DFT results

reactant complex (RC) for the ligand-exchange reaction AlCl3 + SiH(CH3)3 → AlHCl2 + SiCl(CH3)3 in the gas phase, S = 0 / PW6B95-D3(BJ)//ωB97X-D3(BJ) (remark: not checked against measurements) / enthalpy at 298 K with respect to the infinitely separated reactants -62.9 kJ/mol
W(C2H5)F5···Al(C2H5)2F product complex formed by gas-phase ligand exchange between WF6 and Al(C2H5)3, S = 0 / PBE0-D3(BJ)//ωB97X-D3(BJ) (remark: not checked against measurements) / enthalpy at 298 K with respect to the infinitely separated reactants -126.1 kJ/mol
product complex for SiCl3(CH2CH2CH3) + Si(NH2)3 → SiCl2(CH2CH2CH3) + SiCl(NH2)3 in the gas phase, doublet; second reactant: a molecular model of a K centre, which is a threefold Si with an unpaired electron; surface modeled: silicon nitride / r²SCAN-D4//ωB97X-D3(BJ) (remark: not checked against measurements) / enthalpy at 298 K with respect to the infinitely separated reactants -55.1 kJ/mol
reactant complex of the gas-phase reaction HfCpCl3 + Si(NH2)4 → Hf(NH2)Cl3 + Si(NH2)3(cyclo[CHCHCHCHCH]), singlet; second reactant: a molecular model of an amino group; surface modeled: silicon nitride / r²SCAN-D4//ωB97X-D3(BJ) (remark: not checked against measurements) / enthalpy at 298 K with respect to the infinitely separated reactants -58.8 kJ/mol